Computed values

According to r²SCAN, crystalline Ti3YC4 in contact with Al2O3 (remark: a learned potential made the glass; this method failed its lab check) has an effective work function of 3.226 eV.
According to a dielectric-dependent hybrid with spin–orbit coupling, the junction between β-Ga2O3 and β-Al1.25In0.5Ga0.25O3 (substrate: β-Al1.25In0.5Ga0.25O3(−201)) has an electron barrier from the first layer into the second of 0.687 eV, a calculated first layer's gap of 4.957 eV and a calculated second layer's gap of 5.589 eV.
According to r2SCAN+rVV10, a tetragonal Ti2N(210)/monoclinic La2Si2O7(001) junction has a shortest distance across of 2.05 Å and an interface dipole of 1.17 eV.
According to r2SCAN+rVV10, a B2 YAg(111)/tetragonal Cu2CdSiTe4(001) junction (remark: this method failed a lab check: work of separation) has a work of separation of 2.43 J/m².
According to r2SCAN+rVV10, the Pt(110)–monolayer SnSe interface (remark: the sheet didn't stay whole) has a unrelaxed work of separation of 3.265 J/m², a spacing of 1.648 Å, a work function of the contact of 5.396 eV and a change of vacuum level on adding the sheet of -1.259 eV.
According to r2SCAN+rVV10, a delafossite PtCoO2(01-12)/cubic ScPt(110) junction has a work of separation of 2.84 J/m², a shortest distance across of 1.96 Å and a contact potential of 1.31 eV.
At the r2SCAN+rVV10 level, Cmcm FeAl6(001) on Pm-3m BaSnO3(110) shows a shortest distance across of 1.73 Å and an interface dipole of 0.43 eV.
At the r²SCAN level, the VPt2/Ge(001) interface shows an interface energy of 0.41 J/m².
According to r²SCAN, PtTe on O-terminated diamond(001) has an interface energy of -0.93 J/m².
At the r2SCAN with HSE06 band edges level, the BaSi/Si(001) interface, with segregated Ga (remark: this method failed its lab check) shows an electron barrier of 0.52 eV and a hole barrier of 0.60 eV.
According to r2SCAN+rVV10, Cu(001) on top of Ti5Si3(10−10) has a work of separation of 3.84 J/m², a work of adhesion (at most twice the metal's surface energy) of 3.84 J/m², a contact angle of 25 degrees and a spacing of 1.66 Å.
According to r2SCAN+rVV10, a NiAs-type RhTe(10-10)/trigonal HfS2(0001) junction has a shortest distance across of 3.31 Å and an interface dipole of -0.46 eV.
According to r2SCAN with HSE06 band edges, crystalline W3MoC4 in contact with Al2O3, interfacial oxygen 4.5 nm⁻² (remark: a learned potential made the glass; doubtful) has a hole barrier of 2.364 eV.
According to r2SCAN+rVV10, Pnma LaYO3(001) on F-43m SiC(110) has a work of separation of 2.42 J/m², a shortest distance across of 1.66 Å and an interface dipole of -2.28 eV.
At the r2SCAN+rVV10 level, a cubic ZrO2(110)/monoclinic TaON(100) junction shows a work of separation of 1.54 J/m², a shortest distance across of 1.83 Å and an interface dipole of -0.68 eV.
According to r²SCAN, H as an interstitial at the interface of TiC(111) on 4H-SiC(000-1) (0.76×10¹⁴ per cm²) (remark: the reference site may not be converged; an idealized interface; this method failed its lab check on Si and Ge) has a segregation energy (from the interior of 4H-SiC) of -1.38 eV and a segregation energy (from the interior of TiC) of 0.18 eV.
According to r2SCAN+rVV10, a marcasite-type NiSb2(110)/orthorhombic PbZrO3(100) junction has a shortest distance across of 1.93 Å and an interface dipole of 0.66 eV.
According to dielectric-dependent PBE0, Dy0.8Zn0.2O1.4/InP (remark: a learned potential made the glass; this method failed its lab check; 4f levels left out) has a calculated insulator gap of 5.090 eV.
At the r2SCAN+rVV10 with HSE06 band edges level, Pnma Sb2S3(101) on I4/m Ga2Te5(101) shows a valence offset (film less substrate) of -1.04 eV and a conduction offset (film less substrate) of -0.75 eV.
According to r²SCAN, crystalline MoZrN2 in contact with ZrO2 (remark: a learned potential made the glass) has a work function of the parted electrode of 2.899 eV and a unrelaxed work of separation of 2.806 J/m².
According to r2SCAN+rVV10 with HSE06 band edges, hexagonal Ru(10-10)/tetragonal PbF4(001) (remark: this method failed a lab check: a barrier's change between two metals on one substrate) has an electron barrier of 0.09 eV and a hole barrier of 3.67 eV.
According to r2SCAN with HSE06 band edges, the WRh3/β-Ga2O3(100) interface (remark: this method failed its lab check) has an electron barrier of 0.29 eV and a hole barrier of 3.89 eV.
At the r2SCAN+rVV10 level, a tetragonal InGaSb2(100) [zincblende (110)]/tetragonal HgCdTe2(100) [zincblende (110)] junction, coincidence cell 3 shows a work of separation of 0.92 J/m², a shortest distance across of 2.71 Å and an interface dipole of 0.06 eV.
At the r2SCAN+rVV10 with HSE06 band edges level, a Sb2Te2Se/PtS2 heterobilayer (remark: this method failed a lab check: barrier for holes) shows a hole barrier from the lower sheet into the upper of -1.502 eV.